| Crystal | Space group | System | Method | Result |
|---|---|---|---|---|
| Bi2Al2Ca | No. 194 | keeping the CaIn2Bi2 lattice | r²SCAN | average distance from each atom to its closest neighbor 2.913 angstrom; average distance from the Al site to its 4 nearest neighbors 2.843 angstrom |
| AgLuO2 | No. 194 | +3.38% shear deformation between [0001] and [1-100] | HSE | average distance from each atom to its closest neighbor 2.111 angstrom; shortest Lu nearest-neighbour distance 2.243 angstrom; distance from lutetium to the furthest atom in its first coordination sphere 2.244 angstrom |
| AlRu6Ni | No. 123 | keeping the NiCu6Al lattice | r²SCAN | average distance from each atom to its closest neighbor 2.517 angstrom; average distance from the Ru site to its 12 nearest neighbors 2.539 angstrom |
| ZnBr3 | No. 5 | keeping the CdBr3 lattice | GGA-PBEsol | average distance from each atom to its closest neighbor 2.433 angstrom; average distance from the Zn site to its 4 nearest neighbors 2.420 angstrom |
| GaIn4P5 | No. 166 | keeping the In4GaAs5 lattice | r²SCAN | average distance from each atom to its closest neighbor 2.790 angstrom; average distance from the P site to its 6 nearest neighbors 2.809 angstrom |
| Sn4CuNi2Co | No. 156 | +2.25% shear deformation between [0001] and [11-20] | r²SCAN | average distance from each atom to its closest neighbor 2.544 angstrom; shortest Ni nearest-neighbour distance 2.506 angstrom; distance from nickel to the furthest atom in its first coordination sphere 2.648 angstrom |
| Ag3Rh2Sc3 | No. 189 | keeping the Sc3Co2Ag3 lattice | r²SCAN | average distance from each atom to its closest neighbor 2.687 angstrom; average distance from the Rh site to its 9 nearest neighbors 2.700 angstrom |
| Al4Ta2Sc | No. 139 | keeping the ScTa2Ga4 lattice | r²SCAN | average distance from each atom to its closest neighbor 2.678 angstrom; average distance from the Al site to its 9 nearest neighbors 2.764 angstrom |
| γ-indium monoselenide | No. 160 | +2.4% biaxial (10-10) strain at constant perpendicular cell length | HSE06+D3 | average distance from each atom to its closest neighbor 2.646 angstrom; shortest Se nearest-neighbour distance 2.646 angstrom; distance from selenium to the furthest atom in its first coordination sphere 2.658 angstrom |
| PbIn2Cl2Br2 | No. 12 | +2.4% biaxial (001) strain at constant perpendicular cell length | r2SCAN+rVV10 | average distance from each atom to its closest neighbor 3.010 angstrom; shortest Pb nearest-neighbour distance 2.917 angstrom; distance from lead to the furthest atom in its first coordination sphere 3.037 angstrom |
| PbWS2Se2 | No. 156 | keeping the WSnS2Se2 lattice | r2SCAN+rVV10 | average distance from each atom to its closest neighbor 2.596 angstrom; average distance from the Pb site to its 6 nearest neighbors 2.620 angstrom |
| GaIn2Se2S | No. 156 | +1.2% shear deformation between [1-100] and [0001] | r2SCAN+D3(BJ) | average distance from each atom to its closest neighbor 2.543 angstrom; shortest Ga nearest-neighbour distance 2.496 angstrom; distance from gallium to the furthest atom in its first coordination sphere 2.618 angstrom |